With PBE+D3(BJ), we obtain for MoAsF in R3m an elastic constant C33 of 50.90 GPa, an elastic constant C44 of 10.29 GPa and a Poisson's ratio (Hill average) of 0.266. With LDA, we obtain for As₃P in R3̄m an elastic constant C33 of 69.06 GPa and an elastic constant C44 of 61.19 GPa. With PBEsol, we obtain for VGaC₂ in P6₃mc an elastic constant C33 of 211.1 GPa, an elastic constant C44 of 46.87 GPa, a Poisson's ratio (Hill average) of 0.351, a longitudinal speed of sound in a polycrystal of 7.038 km/s, a transverse speed of sound in a polycrystal of 3.367 km/s and an elastic Debye temperature of 492.2 K. Calculations on Cu₅W in P6₃22 with PBEsol yield an elastic constant C33 of 306.9 GPa, an elastic constant C44 of 34.92 GPa, a Poisson's ratio (Hill average) of 0.377, a longitudinal speed of sound in a polycrystal of 4.789 km/s, a transverse speed of sound in a polycrystal of 2.126 km/s and an elastic Debye temperature of 310.2 K. With PBEsol, we obtain for AlScO₃ in R3c an elastic constant C33 of 251.0 GPa, an elastic constant C44 of 104.1 GPa, a Poisson's ratio (Hill average) of 0.269, a longitudinal speed of sound in a polycrystal of 8.950 km/s, a transverse speed of sound in a polycrystal of 5.029 km/s and an elastic Debye temperature of 779.9 K. When AlScO3 (perovskite, Pnma) is measured, the longitudinal speed of sound is 10.08 km/s (isotropic aggregate) and the transverse speed of sound is 5.72 km/s (isotropic aggregate value). Calculations on NaLiTaNbO6 in R3 with LDA yield an elastic constant C33 of 245.7 GPa, an elastic constant C44 of 74.04 GPa, a highest zone-centre vibration of the computed cell of 930.5 cm⁻¹, an energy of mixing from NaLiTa2O6 and NaLiNb2O6 in the R3 structure of 1.123 meV/atom, a Poisson's ratio (Hill average) of 0.255 and a longitudinal speed of sound in a polycrystal of 6.293 km/s. Calculations on GaMoSi in P3₂12 with PBE yield an elastic constant C33 of 414.9 GPa and an elastic constant C44 of 106.1 GPa. Calculations on Pb3SSeTe in P3m1 with PBE yield an elastic constant C33 of 66.59 GPa, an elastic constant C44 of 39.44 GPa, a Poisson's ratio (Hill average) of 0.257, a longitudinal speed of sound in a polycrystal of 3.222 km/s, a transverse speed of sound in a polycrystal of 1.844 km/s and an elastic Debye temperature of 194.8 K. Calculations on InAgSe₂ in P3m1 with LDA yield an elastic constant C33 of 84.16 GPa and an elastic constant C44 of 9.22 GPa. Calculations on Ti2HfCN2 in I4/mmm with PBE yield an elastic constant C33 of 589.3 GPa, an elastic constant C44 of 172.2 GPa, a Poisson's ratio (Hill average) of 0.210, a longitudinal speed of sound in a polycrystal of 7.849 km/s, a transverse speed of sound in a polycrystal of 4.753 km/s and an elastic Debye temperature of 710.5 K. With PBEsol, we obtain for HfGeZrTiO8 in I-4 an elastic constant C33 of 333.1 GPa, an elastic constant C44 of 35.98 GPa, a highest zone-centre vibration of the computed cell of 767.1 cm⁻¹, an energy of mixing from Hf2ZrTiO8 and Ge2ZrTiO8 in the I-4 structure of -50.78 meV/atom, a Poisson's ratio (Hill average) of 0.397 and a longitudinal speed of sound in a polycrystal of 6.463 km/s. With PBEsol, we obtain for TaNSe in P4/nmm an elastic constant C33 of 282.8 GPa, an elastic constant C44 of 64.68 GPa, a Poisson's ratio (Hill average) of 0.349, a longitudinal speed of sound in a polycrystal of 5.070 km/s, a transverse speed of sound in a polycrystal of 2.443 km/s and an elastic Debye temperature of 342.1 K. With r2SCAN, we obtain for MoSiC₂ in P6₃mc an elastic constant C33 of 453.4 GPa and an elastic constant C44 of 86.40 GPa. Calculations on Mo2Pt3Au3 in P4mm with PBE yield an elastic constant C33 of 222.0 GPa and an elastic constant C44 of 13.42 GPa. Calculations on PtCuAl2 in P4/mmm with PBEsol yield an elastic constant C33 of 185.4 GPa and an elastic constant C44 of 93.58 GPa. Calculations on Mg₂Cs₂Br₃I₃ in P6̄m2 with BLYP+D3 yield an elastic constant C33 of 46.31 GPa, an elastic constant C44 of 6.94 GPa and a Poisson's ratio (Hill average) of 0.276. With PBEsol, we obtain for PaSb₂ in P4/nmm an elastic constant C33 of 140.5 GPa, an elastic constant C44 of 39.65 GPa, a Poisson's ratio (Hill average) of 0.289, a longitudinal speed of sound in a polycrystal of 3.913 km/s, a transverse speed of sound in a polycrystal of 2.132 km/s and an elastic Debye temperature of 238.1 K. Calculations on MoW₂TaN₄ in P3m1 with PBE yield an elastic constant C33 of 732.9 GPa and an elastic constant C44 of 213.5 GPa. Calculations on Be3ZnSTe3 in R3m with PBE yield an elastic constant C33 of 120.8 GPa and an elastic constant C44 of 33.79 GPa. With PBEsol, we obtain for HfTi2N3 in I4/mmm an elastic constant C33 of 592.7 GPa, an elastic constant C44 of 146.8 GPa, a Poisson's ratio (Hill average) of 0.231, a longitudinal speed of sound in a polycrystal of 7.867 km/s, a transverse speed of sound in a polycrystal of 4.651 km/s and an elastic Debye temperature of 709.2 K. Calculations on TaSiC2 in P63mc with PBE yield an elastic constant C33 of 339.6 GPa and an elastic constant C44 of 72.00 GPa. Calculations on Al4Ni3Ag in R-3m with PBE yield an elastic constant C33 of 294.3 GPa, an elastic constant C44 of 57.27 GPa, a highest zone-centre vibration of the computed cell of 392.4 cm⁻¹, an energy of mixing from AlAg and AlNi in the R-3m structure of 58.59 meV/atom, a Poisson's ratio (Hill average) of 0.298 and a longitudinal speed of sound in a polycrystal of 5.940 km/s. With PBEsol, we obtain for Sn₂AgPd₂ in P3m1 an elastic constant C33 of 183.9 GPa, an elastic constant C44 of 29.66 GPa, a Poisson's ratio (Hill average) of 0.368, a longitudinal speed of sound in a polycrystal of 4.108 km/s, a transverse speed of sound in a polycrystal of 1.879 km/s and an elastic Debye temperature of 236.0 K. Calculations on Sn3Ge2Si in P3m1 with PBE yield an elastic constant C33 of 99.41 GPa and an elastic constant C44 of 28.12 GPa. Calculations on Zr₂HfN₃ in I4/mmm with PBEsol yield an elastic constant C33 of 607.2 GPa, an elastic constant C44 of 124.0 GPa, a Poisson's ratio (Hill average) of 0.251, a longitudinal speed of sound in a polycrystal of 7.192 km/s, a transverse speed of sound in a polycrystal of 4.148 km/s and an elastic Debye temperature of 604.9 K. Calculations on TlCsClI in P4mm with PBE yield an elastic constant C33 of 13.90 GPa and an elastic constant C44 of 1.36 GPa. Calculations on CdZn₃Cl₈ in R3̄m with LDA yield an elastic constant C33 of 31.67 GPa, an elastic constant C44 of 6.79 GPa and a Poisson's ratio (Hill average) of 0.297. Calculations on NbTaC in P3m1 with PBEsol yield an elastic constant C33 of 483.6 GPa, an elastic constant C44 of 106.7 GPa and a Poisson's ratio (Hill average) of 0.284. With PBE, we obtain for SnSi3C2Ge2 in P3m1 an elastic constant C33 of 243.4 GPa and an elastic constant C44 of 55.51 GPa. Calculations on MoWN₂ in P3m1 with LDA yield an elastic constant C33 of 840.5 GPa and an elastic constant C44 of 250.1 GPa. Calculations on Al₃In₂As₄Sb in R3m with PBEsol yield an elastic constant C33 of 117.1 GPa and an elastic constant C44 of 26.94 GPa. Calculations on La6In2CO in P4/mmm with PBE yield an elastic constant C33 of 119.0 GPa and an elastic constant C44 of 35.76 GPa.